Computed values

m-Hf$_{0.5}$Zr$_{0.5}$O$_{2}$ (100) slab in vacuum (P21/c, 6 cation layers), Hf/Zr/Hf/Zr plane sequence, 1 O replaced per side per 27 Å² cell, with 2 F for every O removed
functional: r²SCAN+rVV10
remark: not checked against measurements
cation interlayer distance d_1,2, counted from the surface and averaged over the two sides of the slab: 2.275 angstrom
cation interlayer distance d_2,3, counted from the surface and averaged over the two sides of the slab: 2.795 angstrom
cation interlayer distance d_3,4, counted from the surface and averaged over the two sides of the slab: 2.249 angstrom

gaseous NbCl4(NEtMe), name: tetrachloro(ethylmethylamido)niobium
functional: ωB97M-V//ωB97X-D3(BJ)
remark: not checked against measurements
vertical IP: 9.70 eV
vertical first electron affinity: 2.38 eV
adiabatic electron affinity EA_ad: 2.78 eV
E(neutral) − E(anion) at the anion's equilibrium geometry: 3.09 eV

monoclinic HfO2 (space group P21/c), N on O's site next to Zr on Hf's site, charge 0, spin 1/2, on the O site with 3 Hf at a mean 2.08 Å, about C1 symmetry, nucleus: O with 3 Hf at 2.14 to 2.26 Å and 1 Zr at 2.25 Å, 2.97 Å from the atom with the most spin
functional: PBEsol on HSE06 geometries
remark: this charge is never the stable one
¹⁷O hyperfine coupling (A$_{xx}$ + A$_{yy}$ + A$_{zz}$)/3: -3.72 MHz
¹⁷O anisotropic hfi parameter (A∥ − a)/2: -2.74 MHz
¹⁷O NQCC: -0.62 MHz
spin density integrated over the atom's Voronoi cell: 0.018 electrons

the reaction CH2CHCHCH* → CH2CHCCH* + H* on Rh(100)
functional: harmonic transition-state theory on RPBE//rev-vdW-DF2
200 °C forward rate constant, log10(k/s⁻¹): 10.4
300 °C forward rate constant, log10(k/s⁻¹): 10.8
400 °C forward rate constant, log10(k/s⁻¹): 11.2
log10 of the reverse rate constant in s⁻¹ at 300 °C, per site at unit coverages: 7.4

bare (111)-oriented platinum surface, surface Pt atom (bonded to 9 Pt, and to F of the adsorbate; 0.1 Å above the adsorbate-free surface's top heavy atom; one of 2 alike) beside reacted XeF2 (split into Xe (on Pt) and 2 × F (on Pt)), at a coverage of 0.94/nm²
functional: r²SCAN+rVV10
remark: other products may be lower
smallest bond length d(Pt–Pt): 2.78 angstrom
maximum bond distance r$_{max}$(Pt–Pt): 2.82 angstrom
surface–adsorbate Pt–F bond length: 1.95 angstrom

(0001) surface of AlN with three fluorine atoms for every four outermost aluminum atoms, surface Al atom (bonded to 3 N, and to Cl of the adsorbate; 1.7 Å below the adsorbate-free surface's top heavy atom) beside intact adsorbed HCl, at a coverage of 1.00/nm²
functional: PBEsol ΔSCF on r²SCAN+rVV10 geometries
remark: its lab check passed, but had no case like this; the slab has an unscreened polarization field; the slab's own field lowers the top's lines by roughly 0.55 eV against the substrate's; its calibration, in a metal, may not carry over; at best metastable, as a reacted form is lower; a bond of the surface opens
E$_{B}$(Al 2p3/2) (adsorbate-free surface E$_{vac}$ = 0, calibrated to one experimental line): 80.28 eV

amorphous In-Zn oxide (In:Zn = 1:3), Zn atom (bonded to 4 O; 2.49 Å from the defect) at interstitial H (charge +1; as a hydroxyl; nearest metals Zn at 2.3 Å, Zn at 2.5 Å, Zn at 2.5 Å, Zn at 2.5 Å and In at 2.6 Å)
functional: LAK on r²SCAN geometries
remark: such values missed their lab check; a learned potential made the glass
⁶⁷Zn C_Q: -15.7 MHz

clean Si$_{0.5}$Ge$_{0.5}$(001)-(2×1) surface, band of the rock of AsH2 bonded to Si (one mode per cell) at the reacting site after the step AsH3(g) → AsH2* + H* (at the two atoms of one dimer (bare Si and bare Si)), lateral cell size 2.5 nm²
functional: r²SCAN+rVV10
remark: not checked against measurements; the product may have lower forms
out-of-plane IR intensity per cell: 2.4 km/mol

bare Cu(111), band of the symmetric Ru-C stretch of CH bonded to two C and Ru (one mode per cell) at the reacting site after the step RuCp2 → Ru(C5H5)* + C5H5*, 0.9 nm² cell
functional: rev-vdW-DF2
remark: such values missed their lab check in r2SCAN+rVV10; the product may have lower forms
harmonic vibrational frequency: 372 1/cm

wurtzite GaN, N self-interstitial next to Fe substituting for Ga (N$_\text{i}$–Fe$_\text{Ga}$), Q = -1, S = 3/2, point group ~Cs
functional: HSE06
total iron spin population: 3.07 electrons
total gallium spin population: 0.05 electrons
total nitrogen spin population: -0.12 electrons

4H-SiC (space group P6$_{3}$mc), W interstitial (W$_\text{i}$), 4H, neutral charge state
functional: HSE06 (partly with r²SCAN force constants) + T-matrix
remark: not checked against measurements; from a small supercell, whose images affect the defect strongly
lowest-lying phonon scattering resonance frequency, phase-shift derived, sharp or broad: 4.4 THz

amorphous SiO2 with 4.1 OH per nm², band of the bend of OH bonded to Si (mixed with the Si-O stretch of OH bonded to Si; one mode per cell) at the reacting site after the step O-H* + (O)2Hf(NEtMe)2* → (O)3Hf(NEtMe)* + HNEtMe (earlier: Hf(NEtMe)4 binds at O-H and loses NEtMe as HNEtMe, then the grafted group loses NEtMe as HNEtMe to another O-H), 1.5 nm² cell
functional: rev-vdW-DF2
remark: such values missed their lab check in r2SCAN+rVV10; one small patch, and a learned potential made the glass; the product may have lower forms
harmonic vibrational frequency: 902 1/cm

amorphous gallium-zinc oxide (1:5 Ga:Zn), metal atom (of those within 4 Å) whose 1s level changes most at an O vacancy (charge +2)
functional: r2SCAN
remark: such values missed their lab check; a learned potential made the glass; some sites include a lasting rearrangement of the glass
average absolute value of e²qQ/h (C_Q) for ⁶⁷Zn at 25 such sites occupied by zinc: 48.7 MHz
minimum magnitude of the ⁶⁷Zn quadrupolar coupling constant C_Q over 25 sites where that atom is Zn: 17.0 MHz
upper end of the range of ⁶⁷Zn C_Q magnitudes across 25 sites occupied by zinc: 63.3 MHz
standard deviation (1σ) of the magnitude of the ⁶⁷Zn quadrupolar coupling constant C_Q over 25 Zn sites: 10.7 MHz
site-averaged ⁶⁷Zn quadrupolar coupling magnitude abs(C_Q) over 18 sites bonded to 3 O: 52.2 MHz
site-averaged ⁶⁷Zn quadrupolar coupling magnitude abs(C_Q) over 5 sites bonded to 4 O: 30.5 MHz

H_i near the interfaces of the ZrO$_{2}$/SiO$_{2}$/Si(001) stack, 0.7 Å into the amorphous SiO2 from interface 1, the upper (001) face of Si against SiO2, bonded to 2 Si at charge +1, bonded to 1 Zr at charge -1, Fermi level at the VBM of Si, against H2 molecules
functional: HISS
remark: one site in one model; its depth differs with its charge; not checked against measurements
formation energy of the +1 charge state: 0.32 eV
formation energy of the -1 charge state: 0.89 eV

pristine TiN (100) facet, surface Ti atom (bonded to H and 5 N; level with the adsorbate-free surface's top heavy atom) beside the adsorbed product of the step NH3 → NH2* + H* (NH3 dissociates at a bond to H), at a coverage of 0.86/nm²
functional: RPBE ΔSCF on r²SCAN+rVV10 geometries
remark: its lab check passed, but had no case like this; the program warned about the relaxation's electronic state; the product may have lower forms
Ti 2p3/2 binding energy shift relative to the substrate peak: 0.16 eV

Ti5Si3 (space group P63/mcm), S migration by the interstitial mechanism, in the fastest direction, along [001], under 1 bar each of H2S and H2, as if the solution stayed dilute and no compound formed
functional: RPBE + harmonic transition-state theory on rescaled r²SCAN geometries and vibrations
remark: not checked against measurements; a lower path may have been missed; beyond the dilute limit, so only a formal value
common logarithm of the permeability coefficient in atoms per metre per second at 100 °C: 9.3
common logarithm of the permeability coefficient in atoms per metre per second at 400 °C: 13.6
common logarithm of the permeability coefficient in atoms per metre per second at 800 °C: 15.7

gaseous NO2, name: nitrogen dioxide
functional: binary-encounter-Bethe (BEB) theory on Hartree-Fock orbitals with an ωB97M-V threshold
remark: not checked against measurements
total electron ionization cross section at 12 eV: 0.0136 Å²
total electron ionization cross section at 15 eV: 0.147 Å²
total electron ionization cross section at 20 eV: 0.602 Å²

aqueous oxidation of the Si-C bond in SiF$_{3}$-CH$_{2}$SiH$_{3}$, a cluster model of SiC or SiCO, by H$_{2}$O$_{2}$, stepwise oxidation mechanism, 3 additional explicit waters, etchant concentration 1 mol/L
functional: ωB97M-V/C-PCM//B3LYP-D4
remark: this method missed its lab check; the change with temperature is unreliable; probably too high, as this functional overestimates saddles with a long O-O bond
common logarithm of the transition-state theory (TST) rate per bond per second in 1 molar etchant at 80 °C: -9.1

amorphous In-Zn oxide (In:Zn = 2:1), O atom (bonded to 2 In and 2 Zn; 3.68 Å from the defect) at interstitial H (charge +1; as a hydroxyl; nearest metals Zn at 2.4 Å, Zn at 2.6 Å, In at 2.7 Å, In at 2.9 Å and In at 2.9 Å)
functional: r2SCAN
remark: not checked against measurements; a learned potential made the glass; without the cell's charged background, about 0.2 eV higher per unit of positive charge; with the core hole its sign may differ
initial-state ΔBE(O 1s) vs. the O mean in the defect-free film: -0.29 eV
initial-state O 1s core-level binding energy shift relative to the same atom in the defect-free structure: -0.06 eV

COOH adsorbed on Ru(0001) precovered with 2.9 CH2CHCH2 per nm², 1.02 nm² cell
functional: optB88-vdW//rev-vdW-DF2
remark: the same calculation in rev-vdW-DF2 missed its lab check on clean surfaces
E$_{f}$ [H$_{2}$O(g)/CH$_{4}$(g)/H$_{2}$(g) reference]: 1.00 eV
E$_{ads}$ − E$_{ads}$(clean surface), positive if weaker: 0.04 eV

TiB2 (space group P6/mmm), Ca on Ti's site, rich limits set by the pure elements or spontaneous vacancies, ignoring other compounds
functional: PBEsol on r²SCAN geometries
remark: not checked against measurements; may not be converged with the cell's size
dissolution energy of Ca from bulk Ca (Ti-rich): 4.09 eV
dissolution energy of Ca from bulk Ca (B-rich): 0.70 eV

SiO$_{2}$ layer on Si$_{0.75}$Ge$_{0.25}$(001) strained to match silicon in-plane, Si dangling bond (backed by two Si and one Ge, a model of the Pb1 centre) near the interface, 1.0 Å into the Si0.75Ge0.25 from interface 1, total charge 0, reaction: Si-F + H2O → Si-OH + HF
functional: r²SCAN+rVV10
remark: one path at one site in one model; not checked against measurements
energy of the reaction's starting structure, taking the isolated uncharged passivated site plus H$_{2}$O in vacuum as zero: -0.41 eV
final-state energy relative to the isolated neutral passivated site and gas-phase H$_{2}$O: -0.02 eV

an adlayer of Cp on Mo/Si-terminated tetragonal MoSi2(110), 1.61 nm² cell
functional: optB88-vdW//rev-vdW-DF2
remark: not checked against measurements
mean formation energy per adsorbate at 4.3 per nm², against CH$_{4}$(g) and H$_{2}$(g): 5.45 eV

amorphous InGaZnO$_{4}$ surface with 6.9 OH groups per nm², band of the bend of OH bonded to Ga (one mode per cell) at the reacting site after the step O-SiH3* + H2O → O-SiH2(OH)* + H2 (earlier: SiH3(NiPr2) binds at O-H and loses NiPr2 as HNiPr2), lateral cell size 1.2 nm²
functional: r²SCAN+rVV10
remark: one small patch, and a learned potential made the glass; the product may have lower forms
share of the assigned vibration in the band: 79 %